Computed values

ScBiRu2O6 (No. 146), scandium-site hafnium, on 1 of 4 sublattice sites
functional: PBEsol
remark: doubtful: it relaxed to a cell whose proportions differ from the given one's by over 8%
density of states within about 0.4 eV of the Fermi level: 0.532 states/eV per atom